Crystal  Space group  Case  Theory  Remark  Result
O on N's site with added H near the interface of pseudomorphic Al0.25Ga0.75N on GaN(0001)  -  3.4 Å into the Al0.25Ga0.75N from interface 1, the Ga face, (0001), of GaN against Al0.25Ga0.75N  HISS  one site in one model; its depth differs with its charge; the same calculation in HSE06 missed its lab check  ε(+2/0) − E_VBM, GaN 2.90 eV
TiCl4* → TiCl3* + Cl* step on Al-terminated Al3Ti(110) at a CH3 precoverage of 7.1 nm⁻²  -  1.4 nm² cell  r²SCAN+rVV10//rev-vdW-DF2  the same calculation in rev-vdW-DF2 missed its lab check on clean surfaces' barriers; the layer has a lower arrangement that the search missed; the surface itself rearranges; the layer rearranges into a higher form than its reference, and a lower one may exist; the search may have missed a lower arrangement of the layer; the layer is metastable; getting through the layer probably has a higher barrier; only an estimate, as no saddle converged; it binds differently on the clean surface  transition-state destabilisation relative to the clean surface, both energies referenced to the gas (positive = less stable) 1.71 eV
gaseous Mg(SiH3)2  -  name: bis(silyl)magnesium  G0W0@ωB97X-D3(BJ)//ωB97X-D3(BJ)  -  binding energy of occupied level 1 counted down from the HOMO, degenerate levels counted once 8.7 eV
HF-mediated Si–N bond cleavage in the SiF3-N(SiH3)2 cluster model of SiN_x in water  -  2 further explicit waters, etchant at 1 mol/L, associative path  r²SCAN-D4/SMD//B3LYP-D4  this method missed its lab check  G(reactant complex) − G(separated reactants) at 25 °C 24.7 kJ/mol; G(TS1) − G(separated reactants) for Si–F bond formation with H transfer at 25 °C 26.1 kJ/mol; ΔG of the first intermediate (adduct) vs. separated reactants at 25 °C 4.7 kJ/mol; G(TS2, 2 H transfers) − G(separated reactants) at 25 °C 16.0 kJ/mol; relative free energy at 25 °C of the adduct formed as the second intermediate, with the sum of the isolated reactants set to zero -1.8 kJ/mol; Gibbs energy ΔG of transition state 3 (silicon–oxygen bond formation) at 25 °C with respect to the reactants at infinite separation 10.1 kJ/mol
aqueous conversion of [B(C2H3O2)2(OH)(H2O)] (tetrahedral, singlet, ligand bound by 2 carboxyl O) to [B(C2H3O2)2(OH)] (trigonal planar, singlet, ligand bound by 2 carboxyl O)  -  balanced by liquid water; ligand, in any protonation state: acetate  r²SCAN-D4/SMD//B3LYP-D4 with no outer waters  not checked against measurements  ΔG⦵ at 25 °C 11.7 kJ/mol
bare anatase TiO2(101)  -  Cl atom (bonded to 3 F, and to O of the surface) of intact adsorbed ClF3, coverage 0.86 per nm²  PBEsol ΔSCF on r²SCAN+rVV10 geometries  not checked against measurements; at best metastable, as a reacted form is lower; less sure, as electrons probably drifted into a level that the hole pulls down  Cl 2p3/2 binding energy shift relative to Cl bonded to 3 F in gas-phase ClF3 -3.34 eV
Mo(110) surface with a 1/2 ML (2×1) oxygen overlayer in threefold sites  -  surface Mo atom (bonded to O and 10 Mo, and to O of the adsorbate; 1.1 Å below the adsorbate-free surface's top heavy atom) beside reacted 2,2,6,6-tetramethyl-3,5-heptanedione (enol) (split into C11H19O2 (on Mo) and H (on O)), coverage 0.55 per nm²  RPBE ΔSCF on r²SCAN+rVV10 geometries  its lab check passed, but had no case like this; other products may be lower  Mo 3d5/2 core-level binding energy relative to EF (calibrated against one experimental peak) 228.08 eV; Mo 3d5/2 chemical shift referenced to the substrate's own Mo 3d5/2 line 0.18 eV
amorphous mixed oxide of indium, gallium and zinc in the atomic proportions 2:3:1  -  O atom (bonded to 2 Ga at 1.83 to 1.89 Å), defect-free, quenched sample 7  r²SCAN with semicore states  such values missed their lab check; a learned potential made the glass  electric quadrupole coupling constant C_Q of the O-17 nucleus -4.62 MHz
bare AlN(10-10)  -  surface N atom (bonded to 3 Al, and to Hf of the adsorbate; 0.1 Å above the adsorbate-free surface's top heavy atom) beside intact adsorbed Hf(NEtMe)4, coverage 0.59 per nm²  r²SCAN on r²SCAN+rVV10 geometries  partly dissociated, with a bond stretched by over 18%; at best metastable, as a reacted form is lower  ground-state q_Bader(N) -2.25 e; atoms-in-molecules (AIM) charge on N with the core vacancy present and its charge counted -1.70 e
wurtzite ZnO (0001) slab model (space group P63mc, 7 cation layers, no substrate)  -  2×2 cell, with 2 × (OH⁻ added on the positive face and H⁺ added on the negative face), doped with 1 Ca for Zn per 36 Å² cell, dopants in the outermost cation layer at the polarization's positive face  LDA on r²SCAN+rVV10 geometries  the same calculation in r2SCAN+rVV10 missed its lab check  energy change on moving Ca from the film's middle to the site, negative if favorable -1.159 eV per Ca
hydroxylated (-111)-oriented monoclinic HfO2 surface with 2.3 × 10¹⁴ terminal and 2.3 × 10¹⁴ bridging OH per cm²  -  band of the symmetric Mo-O stretch of O bonded to Hf and Mo (one mode per cell) at the reacting site before the step O-H* + O-MoO2Cl* → (O)2MoO2* + HCl (earlier: MoO2Cl2 binds at O-H and loses Cl as HCl), 1.3 nm² cell  r²SCAN+rVV10  not checked against measurements; other bonds also changed, which the equation doesn't show  infrared intensity per cell for polarization perpendicular to the surface 62 km/mol
β-Si3N4(0001) substrate with reactive-site densities of 6.0 NH2/nm² and 6.0 NH/nm²  -  reaction Ni(CO)4 → Ni(CO)3* + CO (neutral ligand's displacement), 1.50 nm² cell  r²SCAN+rVV10  not checked against measurements  E_ads of the unreacted molecule (negative = bound) -0.42 eV; energy of the separated products relative to the separated reactants 0.45 eV; overall reaction energy at the best site found, separated reactants to separated products 0.26 eV; reaction energy to the adsorbed product state, referenced to the separated reactants, before desorption 0.36 eV; desorption energy of the gas-phase product 0.09 eV
wurtzite GaN  No. 186  Rh interstitial defect, charge 0, spin 1/2, about C1 symmetry, nucleus: Ga with 4 N at 1.91 to 2.04 Å and 1 Rh at 2.50 Å, 2.5 Å from the atom with the most spin  HSE  the isotropic part lacks core polarization  ⁶⁹Ga isotropic hyperfine coupling -46.0 MHz; axial hyperfine coupling constant b of ⁶⁹Ga (with A∥ = a + 2b) 4.14 MHz
a-In-Ga-Zn-O (In:Ga:Zn = 2:1:2) containing an O_i defect  -  at a site where it rests at charge 0 as a peroxide ion, with O bonded to Ga at 1.97 Å, In at 2.24 Å, and O bonded to Zn at 1.98 Å, Zn at 2.00 Å, Zn at 2.43 Å, Fermi level at the conduction band minimum, against ½O2  HISS  a learned potential made the glass; not checked against measurements, and a related check on crystals missed; one site in one model; a lower form exists  E_form, charge state -2 -1.77 eV
amorphous oxide of In and Zn in the atomic ratio 5:1  -  Zn atom (bonded to 4 O; 3.69 Å from the defect) at an O vacancy (charge +2; the missing O was bonded to 4 In; nearest metals In at 2.4 Å, In at 2.4 Å, In at 2.5 Å, In at 2.6 Å and Zn at 3.7 Å)  LAK on r²SCAN geometries  such values missed their lab check; a learned potential made the glass; the sign means little, as η is near 1  zinc-67 quadrupolar coupling C_Q 15.7 MHz
CH3CH2OH* → CH2CH2OH* + H* on Ru(0001) with 1.3 2,3-dimethylbutadiene molecules per nm² preadsorbed  -  1.59 nm² cell, dmbd: 2,3-dimethylbutadiene  RPBE//rev-vdW-DF2  not checked against measurements  reaction energy for separately adsorbed reactants and products 0.19 eV